r2SCAN+rVV10 predicts that NiFeTe2 in P-4m2 has a worst-axis resistivity scaling figure of merit ρ$_0$ × λ of 53.3 ×10⁻¹⁶ Ω m². DFT (r2SCAN) predicts that CaPtAl$_2$ in Cmcm has a worst-axis resistivity scaling figure of merit ρ$_0$ × λ of 22.2 ×10⁻¹⁶ Ω m². DFT (r2SCAN) gives Rb$_2$Au$_3$Sn$_2$ in P2$_1$/c a worst-axis resistivity scaling figure of merit ρ$_0$ × λ of 67.6 ×10⁻¹⁶ Ω m². DFT (r2SCAN) predicts that Hf5Mn4Ni in P4/mmm has a worst-axis resistivity scaling figure of merit ρ$_0$ × λ of 136 ×10⁻¹⁶ Ω m². DFT (r2SCAN) predicts that La2Ni3IrGe4 in P-4m2 has a worst-axis resistivity scaling figure of merit ρ$_0$ × λ of 40.9 ×10⁻¹⁶ Ω m² and a degree of transport spin polarisation of 5 %. DFT (r2SCAN) gives NbPtZn in P63/mmc a worst-axis resistivity scaling figure of merit ρ$_0$ × λ of 19.5 ×10⁻¹⁶ Ω m². DFT (r2SCAN) gives ScPd$_3$Au$_3$ in R$\bar{3}$ a worst-axis resistivity scaling figure of merit ρ$_0$ × λ of 16.7 ×10⁻¹⁶ Ω m². DFT (r2SCAN) gives Hf$_2$Pd$_3$Zn in P4mm a worst-axis resistivity scaling figure of merit ρ$_0$ × λ of 37.0 ×10⁻¹⁶ Ω m². DFT (r2SCAN) predicts that Ta$_3$WMn$_8$ in P1 has a worst-axis resistivity scaling figure of merit ρ$_0$ × λ of 24.0 ×10⁻¹⁶ Ω m² and a degree of transport spin polarisation of 10 %. DFT (r2SCAN) gives Sc$_4$Ir$_3$Al in P4/mmm a worst-axis resistivity scaling figure of merit ρ$_0$ × λ of 32.9 ×10⁻¹⁶ Ω m² and a degree of transport spin polarisation of 58 %. DFT (r2SCAN) predicts that ZrPtZn in Pnma has a worst-axis resistivity scaling figure of merit ρ$_0$ × λ of 24.8 ×10⁻¹⁶ Ω m². DFT (r2SCAN) gives Sc$_6$FeCu$_5$ in Immm a worst-axis resistivity scaling figure of merit ρ$_0$ × λ of 15.9 ×10⁻¹⁶ Ω m².